{"formula": "NiCuO2", "sg": "C2/m", "case": "(001) biaxial strain, ε = -0.5%", "xc": "r²SCAN+rVV10", "remark": "doubtful", "total magnetic moment per atom [μ_B/atom]": 0.25}
{"formula": "Zr3Nb", "sg": "Pmm2", "xc": "sX-LDA", "calculated electronic band gap [eV]": 0.00}